First-principles data

Calculations on an In atom (with a share of the trapped electrons; neighbours O at 2.24, 2.32, 2.33 and 2.45 Å; nearest metal Ga at 3.06 Å; 3.96 Å from the defect) at an O vacancy holding one H (charge -1; as H on metal; the missing O was bonded to 2 In and 1 Ga; nearest metals Ga at 2.1 Å, Ga at 2.3 Å, In at 2.6 Å, In at 2.8 Å and In at 3.5 Å) in InGaZnO₄ in the amorphous phase with r²SCAN (remark: a learned potential made the glass; it may ionize in a larger cell; metals trap two of the electrons, and in HSE06 such forms are almost never as stable as charge +1) yield a ns(defect) − ns(no defect) within the same atom's sphere of 0.29.
With rev-vdW-DF2, we obtain for cyclo[CCHCHCCHCH] adsorbed on W(110) a minimum adsorbate–surface C–W distance of 2.13 Å and a longest carbon-carbon bond length in the adsorbate of 1.49 Å.
With HSE06 on r2SCAN geometries, we obtain for an O atom (bonded to 1 In, 2 Ga and 1 Zn; to 1 In and 2 Ga without the defect; 3.95 Å from the defect) at an O vacancy holding one H (charge +1; as H on metal; the missing O was bonded to 1 In, 1 Ga and 1 Zn; nearest metals Ga at 1.7 Å, Zn at 1.9 Å, In at 2.9 Å, Zn at 3.5 Å and Ga at 3.5 Å) in a-InGaZnO (In:Ga:Zn = 1:2:1) (remark: such values missed their lab check; a learned potential made the glass; includes a lasting rearrangement of the glass) a C_Q (e²qQ/h) of ¹⁷O of 4.40 MHz.
Calculations on interstitial K in a-C:H (36 at.% H) (charge +1, Fermi level at mid-gap, mean over cells' lowest sites) with r2SCAN+rVV10 on r2SCAN geometries (remark: not checked against measurements; the glass is a bond-switching model; the glass settled further in some cells) yield an insertion energy relative to bulk K of -0.61 eV and an E_sol vs. isolated K atom of -1.52 eV.
With scalar-relativistic PBE0, we obtain for the Se + Cd system (two neutral atoms in free space) (lowest electronic state found, head-on collision, by centre-of-mass energy) (remark: not checked against measurements) an apsis of the collision at 1000 eV of 0.653 Å and an apsis of the collision at 3000 eV of 0.4656 Å.
With HSE06-D3(BJ)//r2SCAN+rVV10 with a ωB97M-V cluster correction, we obtain for the reaction H(g) + Cl* → HCl(g) (abstraction by a radical) at a surface Si atom on chlorine-terminated Si(001)-2×1 surface, in-plane strain −1.5% (positive = tensile) (2.29 nm² cell) (remark: r2SCAN+rVV10 missed its lab check on barriers) an activation barrier relative to the adsorbed state of 0.51 eV, an apparent barrier referenced to separated reactants of 0.53 eV, a reverse activation energy from the adsorbed products of 1.06 eV and an overall kinetic barrier for reaction and desorption (largest cumulative climb between any state and a later one) of 0.53 eV.
Calculations on a freestanding HfO₂ membrane with (100) faces and 6 cation layers, derived from the monoclinic P21/c polymorph (with 2 NH3 taken up on each face per 27 Å² cell) with r2SCAN on r2SCAN+rVV10 geometries (remark: not checked against measurements; sensitive to the arrangement of H) yield a size of the vacuum-level shift from one face to the other of 0.02 eV.
With r2SCAN+rVV10, we obtain for Pca2_1 HfO₂:Zr (75% of cation sites) with the dopants placed in successive adjacent cation planes perpendicular to the polar phase's c axis (stress-free, Zr24Hf8O64 cell, single domain, axis 1 the long one and 3 along the polarization as counted from fluorite) a frozen-ion piezoelectric stress coefficient e33 of 0.65 C m⁻², an ion-relaxation contribution to e33 of -2.23 C m⁻² and an unrelaxed-ion elastic constant C33 of 431 GPa.
With r2SCAN+rVV10 on rev-vdW-DF2 geometries, we obtain for an ordered monolayer of the thiol C2H6S (R-SH → RS* + ½ H2, R = ethyl) on unmodified cobalt (0001) (5.44 molecules per nm², 2 per cell) (remark: not checked against measurements; uncertain by about 0.2 μB) a FM slab spin moment difference, coated minus uncoated of 0.0 μB per molecule.
Calculations on the third intermediate in the aqueous cleavage of the Si-O bond of SiF3-OGe(OH)3 (a cluster model of SiGe's oxide) by water (3 further explicit waters, in pure water, associative path; at this point: adduct) with ωB97M-V/SMD//B3LYP-D4 yield a Wiberg bond order (WBO) of the silicon–oxygen bond to the leaving group of 0.44, a partial charge on the central Si from IAO population analysis of 2.04 e and an IAO charge q(O) of the leaving atom of -0.82 e.
Calculations on the reaction CH3CH* → CH3C* + H* on Si-terminated TiSi(210) (axes b < c < a) with rev-vdW-DF2 (remark: not checked against measurements) yield a reaction energy relative to isolated adsorbed species, without coadsorbate interactions of 0.39 eV.
With ωB97X-D3(BJ), we obtain for gaseous SnMe3(OCH2CF3)⁺ (doublet, cation of: trimethyl(2,2,2-trifluoroethoxo)tin) a stockholder (Hirshfeld) charge on Sn of 0.68 e, a least positive methyl ligand charge (Hirshfeld) of 0.04 e, a most positive methyl ligand charge (Hirshfeld) of 0.27 e, a Hirshfeld charge on the 2,2,2-trifluoroethoxo ligand of -0.05 e, an integrated spin density on the Sn atom (Hirshfeld partitioning) of 0.14 and a min. Hirshfeld spin pop., single CH3 ligand of 0.03.
With rev-vdW-DF2, we obtain for Al(CH₃)₂Cl* + IrF₆* → Al(CH₃)₂ClF* + IrF₅* on IrAl(110) (Al/Ir termination) (remark: this method puts whole depositions too far uphill; the surface itself rearranges) a reaction energy relative to isolated adsorbed species, without coadsorbate interactions of -2.45 eV.
With harmonic transition-state theory on r2SCAN+rVV10//rev-vdW-DF2, we obtain for the reaction Ru(EtCp)* + H* → Ru* + EtCpH* on Ru(10-15) (EtCpH: 1-ethylcyclopentadiene) (remark: the same calculation in rev-vdW-DF2 missed its lab check on barriers; the saddle is only one stage's, and another may be higher; DFT didn't follow the whole path) a 200 °C forward rate constant per site at unit coverages, log10(k/s⁻¹) of -7.4, a 300 °C forward rate constant per site at unit coverages, log10(k/s⁻¹) of -3.7, a 400 °C forward rate constant per site at unit coverages, log10(k/s⁻¹) of -1.1 and a log10(k_rev/s⁻¹) at 300 °C, per site at unit coverages of 5.2.
With LDA, we obtain for P21/c ZrO₂ doped with 6.25% Ce on cation sites, the dopants filling adjacent cation planes in turn perpendicular to the b axis of the polar phase (stress-free, Zr30Ce2O64 cell) (remark: not checked against measurements) an energy difference from the polar Pca2_1 phase, E − E(Pca2_1) of -26.1 meV per formula unit.
Calculations on the Al + Ge system (two neutral atoms in free space) (lowest electronic state found) with scalar-relativistic r2SCAN yield an energy of the next electron configuration found above the lowest at 1.3 Å separation of 0.43 eV, an energy of the next electron configuration found above the lowest at 1.4 Å separation of 0.80 eV, an energy of the next electron configuration found above the lowest at 1.8 Å separation of 0.35 eV, an energy of the next electron configuration found above the lowest at 2 Å separation of 0.28 eV and an energy of the next electron configuration found above the lowest at 2.2 Å separation of 0.74 eV.
Calculations on a C dopant on a Ti site in rhombohedral BaTiO₃ (R3m) with DD-RSH-CAM (remark: the carriers may be the host's own; a charge may not be stable) yield a charge-state transition level (+4/+3) referenced to the VBM of 1.27 eV, a charge-state transition level (+4/+3) under the CBM of 4.03 eV, a charge-state transition level (+3/0) referenced to the VBM of 1.56 eV and a charge-state transition level (+3/0) under the CBM of 3.74 eV.
With PBE0-D3(BJ)//ωB97X-D3(BJ), we obtain for gaseous SeMe(vinyl) (name: methyl(vinyl)selenium) (remark: not checked against measurements; the ion is at best metastable) an AEA to a weakly bound anionic complex of fragments of -0.43 eV and a VDE of the anion (dissociated into weakly bound fragments) of 2.15 eV.
With transition-state theory on RPBE with PBEsol's prefactor, we obtain for a lone Ir atom adsorbed on Rh(111) with both in-plane lattice constants expanded by 1.5% (remark: not checked against measurements; functionals disagree on its spin) a hopping rate per path in the easiest direction at 25 °C of 1.1e+08 s⁻¹, a hopping rate per path in the easiest direction at 100 °C of 8.2e+08 s⁻¹, a hopping rate per path in the easiest direction at 250 °C of 8.3e+09 s⁻¹ and a hopping rate per path in the easiest direction at 400 °C of 3e+10 s⁻¹.
Calculations on gaseous SiH(OSiH3) (name: hydrido(siloxo)silicon) with ωB97X-D3(BJ) yield a zero-point energy of 1.005 eV, a harmonic frequency of the softest vibrational mode of 56 cm⁻¹ and a highest harmonic frequency of 2268 cm⁻¹.
Calculations on Si nitride Si-N bond cleavage by HF₂⁻ (Si(NH₂)F₂-NHSiH₃ cluster, aqueous phase) (3 further explicit waters, etchant at 1 mol/L, associative path) with r2SCAN-D4/SMD//B3LYP-D4 (remark: this method missed its lab check; no saddle was found, so a constrained structure stands in for it) yield a free energy at 25 °C of the third activated complex (cleavage of the Si-N bond) with the separated reactants taken as zero of 11.0 kJ mol⁻¹.
With r2SCAN-D4//PBE0-D3(BJ), we obtain for the gas-phase reaction Al(EtCp)Cl2 → Al(cyclo[C(CH2)CHCHCHCH])Cl2 + CH3 (remark: not checked against measurements) an enthalpy of reaction at 298 K of 294.8 kJ mol⁻¹.
Calculations on a Ti atom (bonded to 6 N at 2.09 to 2.14 Å; 4.2 Å into the electrode from the electrode's outer plane) in a stack of m-HfO₂(010) with TiN(001) top and bottom electrodes with PBEsol ΔSCF on r2SCAN geometries (remark: atoms' shifts narrowly missed their lab check; one small model of the interface; the stack has a lower, rebuilt form) yield a Ti 2p3/2 BE (vs. EF, calibrated to one measured line) of 455.52 eV, a ΔBE (Ti 2p, vs. electrode-interior mean) of 0.00 eV, an initial-state ΔBE(Ti 2p) vs. mean line in the electrode interior of 0.00 eV and a final-state contribution to the Ti 2p core-level shift relative to the mean line inside the electrode of 0.00 eV.
Calculations on S on N's site in wurtzite AlN (P63mc) (in its lowest form at each charge) with HSE06 (remark: not checked against measurements) yield a lowest principal value of the force dipole tensor at defect charge q = 0 (positive when it dilates the crystal) of 17.5 eV, an intermediate principal elastic dipole component, charge 0 (sign convention: positive = expansive) of 18.7 eV and a maximum eigenvalue of the elastic dipole tensor Pij for q = 0 (positive = expansive) of 21.1 eV.
Calculations on vacancy-mediated Ta self-diffusion in C1 Ta1 (Fm3̄m) (self-diffusion, rich limits set by the pure elements or spontaneous vacancies, ignoring other compounds) with PBEsol on r2SCAN geometries (remark: the same calculation in r2SCAN missed its lab check; diffusion in real samples may be far faster) yield an activation energy for diffusion including vacancy formation in the tantalum-rich limit of 8.93 eV and an activation energy for diffusion including vacancy formation in the carbon-rich limit of 8.50 eV.
Calculations on Si (Fd-3m) with B on 0.463% of the Si sites (2.3×10²⁰ cm⁻³) (periodic array of neutral dopants, at the undoped r2SCAN lattice) with r²SCAN (remark: the same calculation in HSE06 missed its lab check) yield a Δm*_opt/m*_opt due to SOC (undoped host, rigid bands, same p) of 5 %.
With optB88-vdW//rev-vdW-DF2, we obtain for HCO/Mo(110) (remark: the same calculation in rev-vdW-DF2 missed its lab check) a ΔEf (vs. CH₄(g), H₂O(g), H₂(g)) of 0.16 eV.
With scalar-relativistic r2SCAN, we obtain for the He + Pb system (two neutral atoms in free space) (lowest electronic state found, spin-unrestricted) a net number of unpaired spins at a separation of 0.8 Å of 2, a net number of unpaired spins at a separation of 0.9 Å of 2, a net number of unpaired spins at a separation of 1 Å of 2, a net number of unpaired spins at a separation of 1.1 Å of 2, a net number of unpaired spins at a separation of 1.2 Å of 2 and a net number of unpaired spins at a separation of 1.3 Å of 2.
With LDA, we obtain for Ga-doped polar orthorhombic Hf₀.₇₅Zr₀.₂₅O₂ (Pca2₁) with Ga on 6.25% of cation sites and charge-compensating vacancies on 1.56% of O sites (stress-free, one quasi-random Hf23Zr7Ga2O63 cell, single domain, axis 1 the long one and 3 along the polarization as counted from fluorite) (remark: not checked against measurements) a piezoelectric modulus e33 of -1.30 C m⁻², a piezoelectric modulus e31 of -1.12 C m⁻², a piezoelectric modulus e32 of -1.42 C m⁻², a piezoelectric modulus e15 of -0.19 C m⁻² and a piezoelectric modulus e24 of 0.88 C m⁻².
With ωB97M-V//ωB97X-D3(BJ), we obtain for the gas-phase ion-pair formation e⁻ + Nb(NtBu)(OH)3 → Nb(NtBu)(OH)2⁺ + OH⁻ + e⁻ (remark: not checked against measurements) a 0 K thermochemical threshold energy of 10.09 eV.
With HSE06-D3//r2SCAN+rVV10, we obtain for atomic Cl adsorbed on GaAs(100)-(2×2), ending in As dimers with one H each (coverage 0.78 per nm²) (remark: not checked against measurements; a bond of the surface opens) a binding energy to the surface (negative if bound) of -2.03 eV and an adsorption energy referenced to half a gas-phase Cl₂ molecule of -0.72 eV.
Calculations on the reaction MoOCl3* + H2 → MoHOCl2* + HCl on O-MoOCl₃*-bearing amorphous SiO₂ surface with 4.1 OH per nm², made by O-H* + MoOCl₄ → O-MoOCl₃* + HCl (1.45 nm² cell) with rev-vdW-DF2//r2SCAN+rVV10 (remark: not checked against measurements; one patch of a glass that a learned potential made; the slab has a lower form) yield an activation energy from the adsorbed state of 1.26 eV, a transition-state energy referenced to the reactants at infinite separation of 1.24 eV, a reaction energy from the separated reactants to the adsorbed products of 0.66 eV, an energy of the separated products relative to the separated reactants of 1.02 eV and a by-product desorption energy of 0.35 eV.